Simulation summary

DFT-r2SCAN run on Zr2CoNiGe2 (Pmc21), superlattice with a 1 + 1 repeat finished: ΔHf = -0.74 eV/atom